{"formula": "Ba6Cu11F34", "sg": "#2", "xc": "r2SCAN+U", "largest local spin moment inside an integration sphere [μ_B]": 0.80}
{"formula": "Cs3Rb3NiF8", "sg": "#166", "xc": "r2SCAN+U shifted to the HSE06 gap", "long-wavelength index of refraction": 1.47, "ε∞": 2.17, "refractive index at 589 nm": 1.48, "long-wavelength birefringence": 0.001, "double refraction for 589 nm light": 0.001, "Vd": 72}
{"formula": "PrAu3Al7", "sg": "#167", "xc": "r²SCAN", "remark": "metallic, and in good metals electrons carry most of the heat", "Wiedemann–Franz estimate of κe at T = 300 K [W/m-K]": 44, "K/μ": 1.54, "vl [km/s]": 5.20, "S-wave velocity VS [km/s]": 3.06, "average elastic wave velocity vm [km/s]": 3.40, "characteristic Debye temperature Θ [K]": 384, "κL,min [W/m-K]": 0.91}
{"formula": "CuCo(PO4)2", "sg": "#11", "xc": "r2SCAN+U", "CBM effective mass [m_e]": 1.10}
{"formula": "Sc9Mg5Ni4", "sg": "#123", "xc": "r²SCAN", "orbital-resolved DOS at EF for Sc 3d (eV⁻¹ per Sc atom)": 0.97, "orbital-resolved DOS at EF for Ni 3d (eV⁻¹ per Ni atom)": 0.22}
{"formula": "Sr3CoTaO7", "sg": "#41", "xc": "r²SCAN", "Néel transition temperature [K]": 236, "mean-field critical temperature [K]": 557, "Weiss constant θ [K]": -495, "width of the magnon spectrum [meV]": 87, "maximum magnon velocity [km/s]": 33}
{"formula": "La5P4S", "sg": "#139", "xc": "r2SCAN+rVV10", "g(EF) [per eV per atom]": 0.21}
{"formula": "Nb2VSi2", "sg": "#127", "xc": "r²SCAN", "C11 [GPa]": 350, "C12 [GPa]": 99.5, "C13 [GPa]": 133, "C33 [GPa]": 316, "C44 [GPa]": 158, "C66 [GPa]": 134}
{"formula": "Rb2VSe3", "sg": "C2/m", "xc": "r2SCAN+rVV10", "ΔE_hull [meV atom⁻¹]": 12, "E_coh per atom [eV/atom]": 3.69, "density [g/cm3]": 3.85}
{"formula": "Sr2AlRuO6", "sg": "Fm-3m", "xc": "r²SCAN", "B0 [GPa]": 186}
{"formula": "Rb3Al2As3", "sg": "P21/m", "xc": "r2SCAN+rVV10", "shortest Al–As distance [Å]": 2.44, "shortest Rb–As distance [Å]": 3.37}
{"formula": "Nb12RhSn3", "sg": "#47", "xc": "r²SCAN", "Bader partial charge averaged over Nb sites [e]": 0.39, "Bader partial charge averaged over Rh sites [e]": -1.64, "Bader partial charge averaged over Sn sites [e]": -0.99}